Rh (space group Fm-3m), free-standing 0.63 nm diameter [110] nanowire, 6 atoms per repeat
functional: PBEsol on rescaled r2SCAN geometries
remark: functionals differ widely on its moments
DOS at E$_{F}$: 2.44 states/(eV atom)

Ru (space group P6$_{3}$/mmc, #194), substrate-free layer, 1.49 nm thick, parallel to the (0001) plane, 7-layer slab
functional: RPBE on rescaled r2SCAN geometries
DOS at E$_{F}$: 1.11 states/(eV atom)

AlRu (space group Pm$\bar{3}$m, #221), Cl randomly substituted for Ru, defect-to-lattice-site ratio 6.1:100, corresponding to 12% of the ruthenium positions
functional: r2SCAN on PBEsol geometries
remark: many defects may have changed form on relaxing
DOS at E$_{F}$: 0.50 states/(eV atom)

Al3Sc (space group Pm-3m), randomly placed Sc vacancies, 5.8 per 100 lattice sites, or 23% of the Sc sites
functional: r2SCAN on PBEsol geometries
DOS at E$_{F}$: 0.30 states/(eV atom)